Calculated properties

PBEsol gives a neutral vacant Ir site (Va_Ir) (next to 3 Bi and 6 Y) in BiIrY (P31m, trigonal) (27-atom cell, from the pure elements) an E_form of 0.30 eV. r2SCAN predicts that a neutral vacant N site (Va_N) in Hf₄N₄Sc (I4/m, tetragonal) (36-atom cell) has an average nearest-neighbor outward relaxation at the defect site of 0.032 Å and a maximum atomic displacement in the host lattice of 0.056 Å.